Computed values

vdW-DF-cx run on HgC4N2H4Br2 in C2/m, neutral H vacancy, 26-atom cell, from the pure elements (remark: doubtful: it includes the strain energy of another functional's geometry) finished: E_f = 2.59 eV
r2SCAN+D3(BJ) run on InGaF6 in #163, neutral vacancy on the F sublattice (V_F), 48 atoms per supercell, pure elements as reference finished: E_f = 5.73 eV
optB86b-vdW run on Bi2Sb2S3Te3, neutral vacancy on the Te sublattice (V_Te) (6-fold site) in a sheet, 20 atoms per supercell, pure elements as reference (remark: doubtful: it includes the strain energy of another functional's geometry) finished: E_f = 1.27 eV
r2SCAN+SOC run on Ta2InSe2S2 in #8, neutral vacancy on the Se sublattice (V_Se), 35 atoms per supercell, pure elements as reference (remark: doubtful: it includes the strain energy of another functional's geometry) finished: E_f = 3.38 eV
HSE06 run on Li2IrSi3 in #194, neutral Si on the Li site (Si_Li), 36 atoms per supercell, pure elements as reference (remark: doubtful: it includes the strain energy of another functional's geometry) finished: E_f = 1.75 eV
r2SCAN+SOC run on SrAgIn2 in #63, neutral In on the Ag site (In_Ag), 32 atoms per supercell, pure elements as reference (remark: doubtful: it includes the strain energy of another functional's geometry) finished: E_f = -0.06 eV
r2SCAN+D3(BJ)-ATM+SOC run on Mg2Hf2Pt3 in #160, neutral Hf on the Mg site (Hf_Mg) (13-fold site), 28 atoms per supercell, pure elements as reference (remark: doubtful: it includes the strain energy of another functional's geometry) finished: E_f = 0.74 eV
HSE06 run on Ru2CoNi3Al6 in P3m1, neutral Co vacancy, 48-atom cell, from the pure elements (remark: doubtful: it includes the strain energy of another functional's geometry) finished: E_f = 0.94 eV
r2SCAN+D3(BJ)-ATM run on ZrCd3 in #221, neutral vacancy on the Cd sublattice (V_Cd), 32-atom supercell, Cd-rich conditions finished: E_f = 1.87 eV
r2SCAN+D3(BJ)-ATM run on Mg2Sc6N in #225, neutral Sc self-interstitial (Sc_i), 36 atoms per supercell, pure elements as reference finished: E_f = 3.51 eV
r2SCAN run on Ti2NbSn in #40, neutral vacancy on the Ti sublattice (V_Ti) (site 1 of 2), 32 atoms per supercell, pure elements as reference finished: E_f = 1.80 eV
PET-OMat-S (machine-learned potential) run on Mg2Pb2SnS5 in #160, neutral vacancy on the S sublattice (V_S) (site 5 of 5), 30 atoms per supercell, pure elements as reference finished: E_f = 2.58 eV